Simulation summary

[r²SCAN+rVV10 shifted to the HSE06 gap] C10H8Br2N2Pd (C2/c): refractive index at long wavelengths = 2.01, electronic permittivity = 4.06, refractive index at 589 nm = 2.12, birefringence at long wavelengths = 0.558, birefringence at 589 nm = 0.665, Abbe number = 11
[r²SCAN shifted to the HSE06 gap] RbInZrF6 (P-31c): refractive index at long wavelengths = 1.67, electronic permittivity = 2.79, refractive index at 589 nm = 1.73, birefringence at long wavelengths = 0.139, birefringence at 589 nm = 0.233, Abbe number = 12